{"compound": "Ba2Zn2PSbF2", "space_group": "P4mm", "method": "HSE06", "electron effective mass [electron masses]": 0.20}
{"compound": "AgIrS₂", "space_group": "P3̄m1", "method": "HISS", "electron effective mass [electron masses]": 0.31}
{"compound": "CaGeF₄", "space_group": "Amm2", "method": "EV93", "electron effective mass [electron masses]": 0.62}
{"compound": "LiTaOsPb", "space_group": "F4̄3m", "method": "WC", "remark": "doubtful", "electron effective mass [electron masses]": 0.47}
{"compound": "ZrGe₂O₆", "space_group": "P3̄1m", "method": "r²SCAN", "remark": "doubtful", "electron effective mass [electron masses]": 0.89}
{"compound": "MgSbS2I", "space_group": "C2/m", "method": "LDA", "remark": "doubtful", "electron effective mass [electron masses]": 0.33}
{"compound": "InGaAl₃N₅", "space_group": "Imm2", "method": "PBEsol", "electron effective mass [electron masses]": 0.23}
{"compound": "PbTa₂O₆", "space_group": "C2/m", "method": "r²SCAN", "electron effective mass [electron masses]": 1.00}
{"compound": "GaClBrI", "space_group": "P2₁/m", "method": "HLE16", "electron effective mass [electron masses]": 1.85}
{"compound": "GaAl₃P₂Sb₂", "space_group": "P4̄m2", "method": "r²SCAN", "electron effective mass [electron masses]": 0.41}
{"compound": "PdS6F2", "space_group": "C2/m", "method": "r²SCAN+rVV10", "electron effective mass [electron masses]": 0.98}
{"compound": "LiYSSe", "space_group": "R3m", "method": "r²SCAN", "electron effective mass [electron masses]": 0.47}
{"compound": "KRhO₂", "space_group": "P6₃/mmc", "method": "LDA", "electron effective mass [electron masses]": 1.14}
{"compound": "Mg4STe3", "space_group": "Amm2", "method": "MS-PBEl", "electron effective mass [electron masses]": 0.27}
{"compound": "BaZrSi₂O₇", "space_group": "C2", "method": "PBEsol", "electron effective mass [electron masses]": 2.33}
{"compound": "Ca₂Sc₂O₅", "space_group": "P4/mmm", "method": "BLYP", "electron effective mass [electron masses]": 0.80}